Formula & Symmetry & Case & Functional & Hole effective mass (harmonic mean over directions) [m_e] \\
\hline
alpha-MgH2 & P42/mnm & at 4 GPa & PBE+D4 & 0.959 \\